Computed values

the orthorhombic Cu(NO3)2 (010) surface [Pmn2_1, No. 31] was studied in r2SCAN+U, where its VBM depth below vacuum equals 7.85 eV.